Computed values

1. V2B3 (Cmcm), (111) top surface, current along [10-1], single crystal with fully diffuse surfaces: r²SCAN + a Boltzmann size-effect model (remark: not checked against measurements; its bulk resistivity comes from a calculation that missed its lab check) ρ_film (5 nm, 295 K) 18.5 μΩ-cm, ρ_film (10 nm, 295 K) 15.1 μΩ-cm, ρ_film (20 nm, 295 K) 13.3 μΩ-cm
2. wurtzite GaN (P63mc), F on N's site next to a vacancy of Ga, net spin 1 μB at charge +2 and 2 μB at charge +1: HISS (remark: the spin is unsure; may be a broken-symmetry spin state; such values missed their lab check) emission FWHM at 0 K for electron capture in charge state +2 0.41 eV